First-principles data

Q: What does rev-vdW-DF2 give for the reaction Ni(tmeda)Cl2* → NiCl2* + tmeda* on Ni/Si-terminated NiSi(111) precovered with 2.6 Si per nm² (1.54 nm² cell, tmeda: tetramethylethylenediamine) (remark: the saddle has no imaginary mode on a rigid slab; the surface itself rearranges; DFT didn't follow the whole path; further bonds break past the saddle)?
A: The transition-state Ni–N bond length for the bond being broken is 2.84 angstrom, the net QTAIM charge on the adsorbate in the transition state is -0.96 e and the ZPE correction to the forward barrier is -0.03 eV.

Task: estimate the rev-vdW-DF2 result for the reaction NiCp(NO)* → Ni(Cp)* + NO* on Si-terminated NiSi2(111) precovered with 2.6 N(CH3)2 per nm² (1.15 nm² cell).
Answer: transition-state Ni–N bond length for the bond being broken 2.35 angstrom, TS imaginary mode frequency with a frozen slab (absolute value) 77 cm-1, net QTAIM charge on the adsorbate in the transition state -1.69 e and ZPE correction to the forward barrier -0.02 eV